| Compound | Symmetry | System | Functional | Remark | Result | measured |
|---|---|---|---|---|---|---|
| t-phase Hf0.5Zr0.5O2 (space group P42/nmc) with 3.12 cation% Gd and 3.12 cation% Ta | - | stress-free, one quasi-random Hf15Zr15GdTaO64 cell | r2SCAN meta-GGA | not checked against measurements; 4f levels left out | computed band gap (counting any defect levels) 4.5 eV | - |
| free-standing pristine monolayer 1T-PtSe2 | - | - | HSE06+rVV10 on r²SCAN+rVV10 geometries | - | highest filled level relative to the vacuum -6.06 eV; lowest empty level relative to the vacuum -4.14 eV | - |
| rock salt Al0.75Sc0.25N with Ge on 6.25% of the cation sites and compensating vacancies on 2.08% of the cation sites | - | stress-free, one quasi-random Al32Sc12Ge3N48 cell | DFT-LDA | the same calculation in r2SCAN+rVV10 missed its lab check | energy relative to the wurtzite phase 77.3 meV per formula unit | - |
| addition reaction WOF4 + BH3 → WH(BH2O)F4 in the gas phase | - | - | CCSD(T)//ωB97X-D3(BJ) | not checked against measurements | reaction enthalpy at 298 K -3.2 kJ/mol | - |
| reaction Mo((CH3)3CN)2Cl2* + AlH3* → Mo((CH3)3CN)2Cl* + AlH3Cl* on Mo(110) | - | - | RPBE//rev-vdW-DF2 | this method puts whole depositions too far uphill; a bond is so stretched that an adsorbate may be little more than its pieces | reaction energy (each species adsorbed separately) 0.12 eV | - |
| gaseous SiH3(nBu) | - | name: butylsilane | CCSD(T)//ωB97X-D3(BJ) | not checked against measurements | vertical ionization energy 10.60 eV; adiabatic ionization energy 9.59 eV | - |
| α-PbO2-phase TiO2 with 1 Al on the Ti sublattice and 1 F on the O sublattice per 16-f.u. supercell | - | lowest arrangement found, stress-free | DFT-LDA | the same calculation in r2SCAN+rVV10 missed its lab check; these methods wrongly put other TiO2 phases below rutile; the α-PbO2-type cell's phonons weren't tested | energy relative to the rutile phase -19.0 meV per formula unit | - |
| ScNi | Pm-3m | - | r2SCAN meta-GGA | - | lattice constant a 3.1468 Å | a = 3.171 Å (CsCl type) |
| a 6-atom Co cluster on α-cristobalite SiO2(101) with 4.9 Si-CH3 per nm² | - | lowest form found, unreacted with the surface | HSE06+D3(BJ)//r²SCAN+rVV10 | the same calculation in r2SCAN+rVV10 missed its lab check; rests on an intact structure that is metastable against reacting with the surface; the program warned about an electronic state | binding energy per atom against isolated adatoms (positive if bound) 1.40 eV | - |
| single gas-phase pair of neutral Pd and Sb atoms | - | lowest electronic state found, the interaction energy over the bare nuclei's repulsion | scalar-relativistic r²SCAN | not checked against measurements | screening function (0.35 Å apart) 0.0923; screening function (0.4 Å apart) 0.0729; screening function (0.45 Å apart) 0.0593; screening function (0.5 Å apart) 0.0491; screening function (0.6 Å apart) 0.0336; screening function (0.7 Å apart) 0.0225 | - |
| the reaction SiH2I2* → SiHI2* + H* on Si-terminated NiSi2(111) | - | - | r²SCAN+rVV10//rev-vdW-DF2 | not checked against measurements | reaction energy (each species adsorbed separately) -1.07 eV | - |
| sinoite (disilicon dinitride oxide) | - | Zn replacing Si, net spin 2 μB at charge 0 and 1 μB at charge -1, in a metastable form at charge -1 | r2SCAN meta-GGA | - | mass-weighted displacement ΔQ between the charge states (0/-1) 1.29 amu^½ Å; largest displacement of an atom between the charge states (0/-1) 0.11 Å | - |
| the reaction AlI3* + ScI3* → AlI4* + ScI2* on Al/Sc-terminated Al3Sc(111) | - | - | RPBE//rev-vdW-DF2 | this method puts whole depositions too far uphill | reaction energy (each species adsorbed separately) 1.41 eV | - |
| Ge | Fd-3m | B on Ge's site at the coherent twin boundary on (111), charge -1 | r²SCAN (VASP) | not checked against measurements | segregation energy (on the site nearest the fault plane, negative if bound) 0.072 eV; segregation energy (on the lowest site near the fault, negative if bound) 0.004 eV | - |
| sphalerite zinc(II) selenide | - | Co in an interstitial position | r2SCAN meta-GGA | - | distance from the Co atom to its nearest neighbour, Se (charge +2) 2.42 Å | - |
| adsorbed I atom on NiSi(111) with mixed Ni–Si termination | - | - | rev-vdW-DF2 | - | shortest bond from adsorbate I to surface Si 2.50 Å | - |
| InGaZnO4 quenched into the amorphous state at 270 K ps⁻¹ | - | In atom (bonded to 5 O; to 6 O without the defect; 2.26 Å from the defect) at an O vacancy (charge 0; the missing O was bonded to 2 In, 1 Ga and 1 Zn; nearest metals Ga at 1.6 Å, In at 1.9 Å, Zn at 2.0 Å, In at 2.3 Å and In at 3.6 Å) | r2SCAN meta-GGA | such values missed their lab check, which had only other elements; a learned potential made the glass | quadrupole coupling C_Q of ¹¹⁵In 222 MHz; field-gradient asymmetry η 0.39 | - |
| monoclinic HfO2(001) film with Ti3AlC(001) top and bottom electrodes | - | Al atom (bonded to 1 O at 1.88 Å, 1 N at 2.00 Å and 3 Ti at 2.81 to 2.98 Å; bonded to the added N; in the electrode's outer plane) at interstitial N (0.4 Å outside the electrode's outer plane) in a stack | PBEsol ΔSCF on r²SCAN geometries | atoms' shifts narrowly missed their lab check; one small model of the interface; the stack's own moments are left out; the frozen core made Al's shifts 12% off in test molecules | core-level Al 2p binding-energy shift (relative to the same atom without the defect) 0.43 eV; initial-state part of the Al 2p shift (relative to the same atom without the defect) 0.25 eV; final-state (screening) part of the Al 2p shift (relative to the same atom without the defect) 0.18 eV | - |
| H3PO4-aided aqueous reaction of water with the SiO2 model cluster SiF3-OSiH3 that breaks the Si–O bond | - | 3 further explicit waters, etchant at 1 mol/L, associative path | ωB97M-V/C-PCM//B3LYP-D4 | this method missed its lab check | Gibbs energy barrier at 25 °C (largest rise from the reactants or any minimum reached first) 52.2 kJ/mol; log10 of the Eyring rate per bond in s⁻¹ (25 °C, 1 mol/L of etchant) 3.6 | - |
| reaction HfN* → Hf* + N* on Hf/N-terminated HfN(100) | - | - | RPBE//rev-vdW-DF2 | the program warned about an electronic state | activation barrier from the adsorbed reactant 3.19 eV | - |
| Σ3 [1-10] tilt ATGB in fcc Al with (331) and (5 5 11) terminating planes | - | - | DFT (PBEsol) | the same calculation in r2SCAN missed its lab check | grain boundary energy 0.232 J/m² | - |
| polar orthorhombic (Pca21) ZrO2 with C on 3.12% of the cation sites | - | stress-free, one quasi-random Zr31CO64 cell, uniform polarization reversal through the tetragonal structure | r²SCAN+rVV10 | - | volume per cation site (at the transition state) 34.12 Å³; computed band gap (at the transition state) 3.7 eV | - |
| slab of Pca2_1 Hf0.5Zr0.5O2(001) in contact on both sides with the Si face of short-circuited CoSi2(001) electrodes | - | 6 cation planes thick, ordered alloy, fluorite-type CoSi2 strained to fit the film, abrupt single-domain model, polarization counted from cubic fluorite, planes counted from the interface that the polarization points away from | r²SCAN+rVV10 | not checked against measurements; the electrode is strained by up to 5.1% | density of states at the Fermi level in cation plane 1 0.051 per eV per cation; density of states at the Fermi level in cation plane 2 0.0058 per eV per cation; density of states at the Fermi level in cation plane 3 0.00024 per eV per cation; density of states at the Fermi level in cation plane 4 0.00039 per eV per cation; density of states at the Fermi level in cation plane 5 0.0048 per eV per cation; density of states at the Fermi level in cation plane 6 0.14 per eV per cation | - |
| wurtzite AlN alloyed with Mg and V at 4.17% and 2.08% of the cation sites, respectively | - | stress-free, one quasi-random Al45Mg2VN48 cell | r²SCAN+rVV10 | - | density 3.279 g/cm³; effective polar phonon frequency (perpendicular to c) 661 cm-1; effective polar phonon frequency (along c) 602 cm-1 | - |